{"formula": "m-hafnium(IV) oxide", "case": "Ir dopant on a Hf site (Ir_Hf), net spin 1 μB at charge -4 and 0 μB at charge -5, in a metastable form at charge -4", "xc": "HISS", "remark": "it has rearranged away from the named sites; one charge is never the lowest (negative U); an unsure charge correction; the host also self-traps holes; such values missed their lab check", "vertical emission energy for recombination of a valence band hole with the defect in charge state -5 [eV]": 4.11, "vertical hole photoionization energy of the defect in charge state -4 [eV]": 6.41}